According to RPBE, fcc Ir symmetric tilt Σ5 (210)/[001] GB with Al solute (one solute atom per 0.83 nm²) (remark: the same calculation in r2SCAN missed its lab check) has a segregation energy at the most stable site, relative to a substitutional site in bulk Ir (negative = favorable segregation) of -0.39 eV.